Computed values

crystal & symmetry & case & method & remark & top optical phonon [cm⁻¹] \\
\hline
rhombohedral PbSnSSe & R3m & at 2 gigapascals & PET-OMAD-S (machine-learned potential) & without LO-TO splitting & 222 \\
hexagonal BaIr3B2 & P6/mmm & - & PET-OMat-S (machine-learned potential) & without LO-TO splitting & 599 \\
α-NSe & - & at 2 gigapascals & HSE06+D3(BJ) & without LO-TO splitting & 853 \\
trigonal Rh2Al2Sn & P-3m1 & - & HSE06 & without LO-TO splitting & 334 \\
cubic MgY3N & Pm-3m & - & r2SCAN & without LO-TO splitting & 328 \\
tetragonal PdIn2 & I4/mcm & (100) in-plane biaxial strain of +1.6% & r2SCAN & without LO-TO splitting & 187 \\
orthorhombic Fr4AgBr3 & Cmmm & - & PBEsol & without LO-TO splitting & 77 \\
Zr3C2P & P63/mmc & - & PBEsol & without LO-TO splitting & 585 \\
tetragonal BaCaLa2Cu & P4/mmm & - & PET-OMAD-S (machine-learned potential) & without LO-TO splitting & 202 \\
tetragonal Ta3ZrW2 & P4/mmm & +1% uniaxial deformation along [001] & r2SCAN & without LO-TO splitting & 184 \\
hexagonal MgSc2B6 & P6/mmm & - & PBEsol & without LO-TO splitting & 777 \\
FeSi2 & P4/mmm & -0.8% biaxial strain in the (001) plane & rev-vdW-DF2 & without LO-TO splitting & 542 \\